Simulation summary

crystal & theory & magnetic moment per atom [Bohr magnetons per atom] \\
\hline
cubic Rb2Se & r²SCAN+rVV10 & 0.00 \\